1. OSG (SiCOH) with two methyl groups per three Si atoms (modeled as Si27C18O45H54), reaction Si-CH3 + HF → Si-F + CH4 of one molecule with one Si-CH3 bond, final state of the reaction at one representative bond, initial d(Si–C) = 1.83 Å, attacked Si bound to 3 O + 1 C, leaving C to 3 H + 1 Si, initial angles to the bond at C = 108°, 111°, 113°: r2SCAN+rVV10 (remark: the glass is a bond-switching model) Bader atomic charge Q of the attacked silicon centre 3.27 e, net atomic charge of the molecule's F from Bader analysis -0.85 e
2. fluorinated silica glass (SiOF) at 7 at.% F (simulated as Si36F8O68), reaction Si-F + H2 → Si-H + HF of one molecule with one Si-F bond, at one 1.59 Å bond picked for a low transition state, with the attacked Si bonded to F at 1.59, O at 1.60, O at 1.60 and O at 1.62 Å, and the leaving F to 1 Si, at the transition state: r2SCAN+rVV10 (remark: the glass is a bond-switching model) Bader atomic charge Q of the attacked silicon centre 3.21 e, net atomic charge of the leaving F from Bader analysis -0.78 e, Bader charge of the molecule-derived attacking H -0.45 e, Bader charge on the transferred H atom 0.43 e
3. non-crystalline SiCN hydrogenated to 39 at.% H (cell formula Si36N22C28H54), reaction Si-N + HCl → Si-Cl + H-N of one molecule with one Si-N bond, at one 1.79 Å bond picked for a low product and as typical, with the attacked Si bonded to 4 N, and the leaving N to 3 Si at angles of 112° and 127° to the bond, before the molecule comes: r2SCAN+rVV10 (remark: the glass is a bond-switching model) Bader atomic charge Q of the attacked silicon centre 3.08 e, net atomic charge of the leaving N from Bader analysis -2.32 e
4. hydrogenated amorphous silicon carbide (SiC:H) with 42% H (modelled as Si40C44H60), reaction Si-C + NH3 → Si-NH2 + H-C of one molecule with one Si-C bond, at one 1.9 Å bond picked as typical, with the attacked Si bonded to 4 C, and the leaving C to 2 H and 2 Si at angles of 106°, 108° and 109° to the bond, at the transition state: r2SCAN+rVV10 (remark: the glass is a bond-switching model) Bader atomic charge Q of the attacked silicon centre 2.66 e, net atomic charge of the leaving C from Bader analysis -1.18 e, net atomic charge of the molecule's N from Bader analysis -1.46 e, Bader charge on the transferred H atom 0.48 e